Simulation summary

crystal; symmetry; theory; ΔE_mix vs. Fm-3m ScS and Fm-3m LaS [meV/atom]
LaScS2; P4/mmm; RPA@r²SCAN; 178.8